formula  system  method  remark  lower limit of the log10 uptake rate ratio (bare Si/SiO2) at 500 °C  lower limit of the log10 uptake rate ratio (bare Si/SiO2) at 600 °C  upper limit on the base-10 logarithm of the ratio of precursor uptake rates on bare silicon versus SiO2 at 500 °C  upper limit on the base-10 logarithm of the ratio of precursor uptake rates on bare silicon versus SiO2 at 600 °C
clean Si(100)-p(2×2) with buckled dimers vs. amorphous SiO2 with 4.1 OH/nm²  initial uptake of BCl3 with no inhibitor, precursor at 10 Pa  transition-state theory on rev-vdW-DF2//r2SCAN+rVV10 (no better than guessing on published processes)  this method missed its lab check on sticking probabilities; first steps on ideal surfaces, not a film's selectivity; one patch of a glass that a learned potential made; the limits are for a further step that takes 1 s or no time; the slab has a lower form; this approach missed its lab check on selectivity; uptake on bare Si may be too high  -1.0  -2.3  1.7  1.9